Calculated properties

r2SCAN gives Zr2CN (P4/mmm) (remark: doubtful: it includes the strain energy of another functional's geometry) an energy of mixing from ZrN and ZrC in the Fm-3m structure of -55.64 meV/atom. PBE gives Zr4C3N (Pm-3m) an energy of mixing from ZrN and ZrC in the Fm-3m structure of -39.77 meV/atom. PBEsol gives Zr3CN2 (Immm) (remark: doubtful: it includes the strain energy of another functional's geometry) an energy of mixing from ZrN and ZrC in the Fm-3m structure of -38.05 meV/atom. WC predicts that Zr8CN7 (Fm-3m) (remark: doubtful: it includes the strain energy of another functional's geometry) has an energy of mixing from ZrN and ZrC in the Fm-3m structure of -12.71 meV/atom. rSCAN gives Zr4CN3 (Pm-3m) (remark: doubtful: it includes the strain energy of another functional's geometry) an energy of mixing from ZrN and ZrC in the Fm-3m structure of -38.89 meV/atom.